Simulation summary

At the RPBE level, delafossite AuAlO2 (R-3m) (remark: doubtful: the average over energy may be far from the value at the Fermi level itself, and can even change the other way) shows a density of states N(E) averaged over approximately EF ± 0.4 eV of 0.010 states/eV per atom.
At the DFT-LDA level, a lithium dopant on a mercury site (next to 3 S and 1 Te) in Hg2STe (R3m) (on 1 of 14 sublattice sites) shows a density of states N(E) averaged over approximately EF ± 0.4 eV of 0.148 states/eV per atom.
According to rev-vdW-DF2, ScInNb2S4Se4 (Cm) has a density of states N(E) averaged over approximately EF ± 0.4 eV of 0.262 states/eV per atom and a formation energy referenced to the Pm phases of InNbS2Se2 and ScNbS2Se2 of 9.380 meV/atom.
According to revPBE, a tungsten dopant on a niobium site (3-fold site) in Ta2NbN3 (P3) (on 1 of 6 sublattice sites) has a density of states N(E) averaged over approximately EF ± 0.4 eV of 0.153 states/eV per atom.